* Ni15AgSr16O48 (P1): r2SCAN+U ρ 5.38 g/cc
* AlHg2AgS4 (I-42m): r2SCAN ρ 5.86 g/cc, formation energy with respect to competing phases 22 meV atom⁻¹, cohesive energy of the solid 2.96 eV per atom
* CsCOF3 (P21/c): r2SCAN+rVV10 ρ 3.54 g/cc, formation energy with respect to competing phases -21 meV atom⁻¹, cohesive energy of the solid 4.52 eV per atom
* Pr3Li4Ge4 (Immm): r2SCAN ρ 5.41 g/cc, formation energy with respect to competing phases -11 meV atom⁻¹, electronic density of states at the Fermi level N(E_F) 0.24 per eV per atom